First-principles data

Q: What does DFT-HSE06 give for BaYAuSeS2 [Cmcm]?
A: The calculated direct band gap is 2.37 eV, the calculated band gap including spin-orbit coupling is 2.26 eV and the calculated spin-orbit-corrected direct band-gap energy is 2.36 eV.